When the reaction Mo(PhEt)2* + O* → Mo(cyclo[C(CHCH3)CHCHCHCHCH])(PhEt)* + OH* on Mo(110) precovered with 9.1 O per nm² (1.75 nm² cell, PhEt: ethylbenzene) is calculated with rev-vdW-DF2 (remark: this method missed its lab check on clean surfaces' barriers; it binds differently on the clean surface; the clean surface's cell may differ in width), the difference in gas-referenced transition-state energy between the covered and clean surfaces (covered − clean) is 1.65 eV. We ran r2SCAN+rVV10//rev-vdW-DF2 on the reaction NH3* → NH2* + H* on Ru(0001) precovered with 1.9 acac per nm² (1.59 nm² cell, acac: acetylacetonate) (remark: the same calculation in rev-vdW-DF2 missed its lab check on clean surfaces' barriers; the barrier may be too high, as the path starts above the reactants' lowest state; the clean surface's cell may differ in width) and found that its difference in gas-referenced transition-state energy between the covered and clean surfaces (covered − clean) is 0.18 eV.